First-principles data

* magnesium–iodine neutral-atom pair in isolation, lowest electronic state found, relative to the separate atoms: scalar-relativistic LDA (remark: not checked against measurements) interaction energy (0.2 Å apart) 11123.2 eV, interaction energy (0.25 Å apart) 6859.1 eV, interaction energy (0.3 Å apart) 4566.0 eV, interaction energy (0.35 Å apart) 3178.9 eV, interaction energy (0.4 Å apart) 2249.7 eV, interaction energy (0.45 Å apart) 1626.1 eV